Calculated properties

| compound | system | method | remark | core-level Si 2p binding-energy shift (relative to the mean line inside the Si without the defect) [eV] | initial-state part of the Si 2p shift (relative to the mean line inside the Si without the defect) [eV] | final-state (screening) part of the Si 2p shift (relative to the mean line inside the Si without the defect) [eV] |
|---|---|---|---|---|---|---|
| SiO2 on Si(001) | Si atom (bonded to 1 F at 1.58 Å and 3 O at 1.60 to 1.62 Å; bonded to the added F; 3.2 Å into the amorphous SiO2 from the interface) at a Si dangling bond (backed by three O) with added F (charge 0; 2.9 Å into the amorphous SiO2 from the interface) in a stack | PBEsol ΔSCF on HSE06 geometries | atoms' shifts narrowly missed their lab check; one small model of the interface; the frozen core made Si's shifts 12% too large in test molecules; includes this model's interface dipole | 4.05 | 1.71 | 2.34 |